PBEsol ΔSCF on r2SCAN+rVV10 geometries predicts that a surface C atom (bonded to 3 H, and to C of the adsorbate; 0.1 Å below the adsorbate-free surface's top heavy atom) beside reacted COS (turned into C2H3OS (with CH3 from the slab, on Si)) on α-cristobalite SiO₂(101) surface with 2.4 OSi(CH3)3 and 2.4 OH groups per nm² (adsorbate coverage of 0.61 per nm²) (remark: its lab check passed, but had no case like this; one of several forms of this termination; other products may be lower) has an E_B(C 1s) (adsorbate-free surface E_vac = 0, calibrated to one experimental line) of 289.96 eV.
PBEsol ΔSCF on r2SCAN+rVV10 geometries gives a C atom (bonded to 3 H and C; one of 3 alike) of intact adsorbed dicobalt hexacarbonyl tert-butylacetylene on bare monoclinic HfO2(-111) (coverage 0.76 per nm²) (remark: its lab check passed, but had no case like this; at best metastable, as a reacted form is lower) an E_B(C 1s) (adsorbate-free surface E_vac = 0, calibrated to one experimental line) of 289.47 eV.